DFT results

| formula | symmetry | case | method | result |
|---|---|---|---|---|
| C1 Hf4 N1 Si2 | P-3m1 | - | r2SCAN meta-GGA | computed bandgap 0.00 eV |
| C1 Hf3 N3 Zr1 | Pm-3m | +1.6% biaxial strain in (110), no Poisson relaxation | r2SCAN+SOC | density of states within about 0.2 eV of the Fermi energy 0.280 states/eV per atom |